Computed values

BeZn5Se6 (P3m1) by hybrid DFT (HSE06) -> average electron effective mass 0.15 m_0
KNaCdO2 (C2/m) by DFT (PBEsol) -> average electron effective mass 0.29 m_0